First-principles data

| Formula | Symmetry | System | Method | Remark | Result |
|---|---|---|---|---|---|
| SnSi₄Ge₅ | I4̄m2 | -1% strain applied along the [001] axis | PBEsol | - | total energy per atom referenced to zero strain 0.728 meV atom⁻¹; applied uniaxial stress (σ > 0 for tension) -0.957 GPa |
| MgZnO₂ | P3m1 | - | revPBE | - | relative energy vs. the R3m polymorph -15.42 meV atom⁻¹ |
| SrPbSn₂O₆ | I4̄2m | - | SevenNet-0 (machine-learned potential) | without LO-TO splitting | highest Γ-point phonon frequency 714 cm⁻¹ |
| ZrCo₆Ge₃Si₃ | P6̄m2 | +1.6% equibiaxial strain in (0001) | PBEsol | - | volume per atom 12.6 Å3/atom |
| Cd7S6Se | R3m | - | LDA | - | volume per atom 24.8 Å3/atom |
| hexagonal La₂O₃ | - | under biaxial strain of +3% in the (0001) plane, other dimensions fixed | PET-OMat-S (machine-learned potential) | - | total energy per atom referenced to zero strain 26.62 meV atom⁻¹; mean in-plane stress σ_∥ (positive = tensile) 7.954 GPa |
| Pb₂Zr₂SSe₅ | Amm2 | - | LDA | doubtful: it includes the strain energy of another functional's geometry | ΔE_f -0.82 eV per atom |
| Bi₂LuAlO₆ | P4/mmm | - | PBE | - | ΔE_f -1.93 eV per atom |
| Bi₄O₄SeTe | C2/m | +3% strain applied along the [001] axis | PBE | - | volume per atom 20.2 Å3/atom |
| PdPtGeSi | Pm | at a pressure of 2.5 GPa | LDA | - | density of states at the Fermi level 0.259 states/eV per atom |
| Rb2PdCl4 | P4/mmm | - | HSE06 | - | calculated band-gap energy 3.11 eV |
| WC-type NbN | P6̄m2 | [0001] axis strained by +2%, remaining dimensions unchanged | PET-MAD-S 1.6 (machine-learned potential) | - | total energy per atom referenced to zero strain 8.864 meV atom⁻¹; applied uniaxial stress (σ > 0 for tension) 13.27 GPa |
| Sn5MgO6 | P4mm | +1.5% biaxial strain in the (001) plane | PET-OMAD-S+D3(BJ) (machine-learned potential) | - | volume per atom 16.1 Å3/atom |
| MgZn₂O₃ | P3m1 | at a pressure of 16 GPa | r2SCAN | - | CBM effective mass 0.26 m0 |
| Zn₆SeTe₅ | P3m1 | +2% strain applied along the [11̄00] axis | vdW-DF-cx | - | calculated band-gap energy 0.89 eV |
| KLaSn₂O₆ | P4/mmm | +1% equibiaxial strain in (001) | MACE-MPA-0 (machine-learned potential) | - | volume per atom 14.0 Å3/atom |
| Mn₃InC | Pm3̄m | FM state | PBEsol | - | ΔE_f -0.02 eV per atom |
| Al₂SeS | Pmn2₁ | - | PBE | - | volume per atom 25.4 Å3/atom |
| Cu₂AlGaS₄ | I4̄ | -2% equibiaxial strain in (001) | PBE0 | - | calculated band-gap energy 3.19 eV |
| TiWO₅ | Pmn2₁ | under biaxial strain of +1% in the (001) plane, other dimensions fixed | PET-OMAD-S (machine-learned potential) | - | total energy per atom referenced to zero strain 2.722 meV atom⁻¹; mean in-plane stress σ_∥ (positive = tensile) 3.215 GPa |
| Li₂AuSn | F4̄3m | at a pressure of 5 GPa | r2SCAN | - | density of states N(E) averaged over approximately E_F ± 0.2 eV 0.229 states/eV per atom; Fermi-surface average of v_F 11.29 10⁵ m/s |
| Ni₈Ge₃Si₅ | Cm | - | r2SCAN | - | density of states N(E) averaged over approximately E_F ± 0.4 eV 0.268 states/eV per atom |
| GeSSe | - | 2D sheet | r2SCAN | - | ΔE_f -0.19 eV per atom |
| InAlSb2 | P-4m2 | - | MACE-MPA-0+D3(BJ) (machine-learned potential) | without LO-TO splitting | highest Γ-point phonon frequency 294 cm⁻¹ |
| Al₃B₅As₈ | Cm | +1% equibiaxial strain in (010) | LDA | - | density of states N(E) averaged over approximately E_F ± 0.4 eV 0.142 states/eV per atom; total energy per atom referenced to zero strain 1.948 meV atom⁻¹; mean in-plane stress σ_∥ (positive = tensile) 1.694 GPa |
| BaSrRu₂O₆ | Imm2 | - | PBEsol | - | magnetic moment per atom 0.33 μB/atom |
| Ti3CN2 | Fmmm | - | LDA (VWN) | - | density of states N(E) averaged over approximately E_F ± 0.4 eV 0.343 states/eV per atom |
| NiBi2PbO6 | R3 | - | PBEsol0 | - | calculated band-gap energy 3.23 eV |
| TaMoC₂ | R3̄m | +1.2% equibiaxial strain in (101̄0) | PBEsol | - | volume per atom 10.7 Å3/atom |
| Ti2Si3C5 | P3m1 | +1% uniaxial strain along [0001], other dimensions held | LDA | - | hole conductivity effective mass (directional harmonic mean) 0.787 m0; total energy per atom referenced to zero strain 1.317 meV atom⁻¹; applied uniaxial stress (σ > 0 for tension) 3.810 GPa |
| Zr₆GaSn | P6̄m2 | -3% equibiaxial strain in (0001) | PBE | - | total energy per atom referenced to zero strain 28.36 meV atom⁻¹; mean in-plane stress σ_∥ (positive = tensile) -7.133 GPa |
| MgCdAl4O8 | F-43m | - | PBEsol | without LO-TO splitting | highest Γ-point phonon frequency 809 cm⁻¹ |